First-principles data

Calculations on an I_Te center (9-fold site) in TaW3S6Te2 [P3m1, #156] (1 out of 6) with MACE-MPA-0 (machine-learned potential) (remark: doubtful: it includes the strain energy of another functional's geometry) yield a substitution energy E_sub of 0.4 eV.

With DFT-LDA, we obtain for NbWO4 (0 1 0) [Cmmm, #65] (3.5 Å thick layer) an E_vac − EF of 5.3 eV.

Calculations on a neutral Mg-on-Zn antisite in Mg3ZnO4 [Pm-3m] (32-atom cell) with HSE06@PBE yield a computed maximum gap around the Fermi energy of 4.603 eV and a computed HOMO-LUMO gap of 4.603 eV.

With GLLB-SC, we obtain for a sheet of ZrSe2 a computed energy band gap of 1.1 eV.

Calculations on a sheet of Bi3SbTe4Se2 with DFT (PBE) (remark: doubtful) yield an EA of 4.4 eV.

Calculations on HfNiSi2 (1 0 0) [Pmn2_1, #31] (3.9 Å thick layer) with DFT (PBE) yield a mean nearest-neighbour (NN) spacing of 2.411 Å, a film thickness measured between the outermost atomic centers of 2.331 Å and a minimum interatomic distance of 2.301 Å.

Calculations on dhcp Pd (0001) (11.3 Å thick layer) with DFT (PBEsol) yield an E_vac − EF of 5.4 eV. Measurements on Pd (Fm-3m) find a work function of 5.12 eV (given as minus the chemical potential of the bulk metal).

With DFT (PBEsol), we obtain for MnWSi2 (0 1 0) [Amm2, #38] (6.0 Å thick layer) (remark: doubtful) an E_vac − EF of 4.6 eV.

With DFT (PBE), we obtain for B2NP [R3m, #160] a formation energy of -0.3 eV atom⁻¹.

Calculations on SnGe2SeTe2 (11-20) [P3m1, #156] (6.3 Å thick layer) with HSE06@PBE yield a computed energy band gap of 1.0 eV.

Calculations on As substituting for P in AlP [I-4m2] (under -0.8% of biaxial strain in the (001) plane, 1 in 27) with DFT (PBE) yield a computed maximum gap around the Fermi energy of 1.530 eV and a computed HOMO-LUMO gap of 1.530 eV. As measured, undoped AlP (zincblende, F-43m) has a band gap of 2.52 eV (300 K, indirect).

With DFT (PBE), we obtain for the (10-10) surface of TiS [P63/mmc] (8.5 Å film) an E_vac − EF of 3.9 eV.

Calculations on ordered BiSbTe0.25Se2.75 [Pm, #6] with PBEsol+D3 (remark: doubtful: it includes the strain energy of another functional's geometry) yield an energy relative to the composition-weighted average of BiSbTe3 and BiSbSe3 in their C2/m forms of -2.340 meV/atom.

With DFT (PBEsol), we obtain for orthorhombic PtSi (0 0 1) (11.8 Å thick layer) a density of electronic states g(E) within roughly 0.2 eV on either side of the Fermi level of 0.279 states/eV per atom.

With rev-vdW-DF2, we obtain for ordered In0.5Al0.5P0.5Sb0.5 (11-20) [R3m, #160] (10.5 Å thick layer) an ionization potential (IP) of 4.9 eV.

Calculations on tetragonal perovskite SrZrO3 with DFT (PBEsol) yield a computed energy band gap of 3.7 eV.

Calculations on CoNi3Si8 [Cmmm, #65] with WC yield a density of electronic states g(E) within roughly 0.4 eV on either side of the Fermi level of 0.204 states/eV per atom.

Calculations on CuSnO2 (1 0 0) [I4mm, #107] (3.8 Å thick layer) with DFT (PBEsol) yield a density of electronic states g(E) within roughly 0.2 eV on either side of the Fermi level of 0.221 states/eV per atom and a largest local magnetic moment (spin contribution) of 0.000 μ_B.

Calculations on HfGeTe4 (1 1 0) [Cmc2_1, #36] (11.5 Å thick layer) with PET-OMat-S (machine-learned potential) yield a surface formation energy of 0.5 J/m^2.

With DFT-LDA, we obtain for Ca2Y2CAs2 (11-20) [P-6m2, #187] (4.2 Å thick layer) (remark: doubtful: it includes the strain energy of another functional's geometry) a surface formation energy of 0.8 J/m^2.

With DFT (PBEsol), we obtain for TaNbN [P3m1, #156] a volume of 13 Å³ per atom.

Calculations on Ti3CoPd2Ge3 [Amm2] with PET-OMat-S (machine-learned potential) yield a Hill shear modulus of 62.83 GPa and a Young's modulus (Voigt–Reuss–Hill average) of 165.3 GPa.

Calculations on a Zn_Mg center in MgCd2Te3 [Imm2, #44] (1 out of 5) with DFT (PBEsol) yield a cell parameter a of 4.568 Å, a b of 13.68 Å, a cell length c of 6.435 Å, a ⟨dNN⟩ (dopant site, 4-fold coordination) of 2.649 Å and a change in average atomic volume of -1.198 %.

With r2SCAN+rVV10, we obtain for a sheet of theophrastite (H2NiO2) (number of layers: 1) an ionization potential (IP) of 2.9 eV.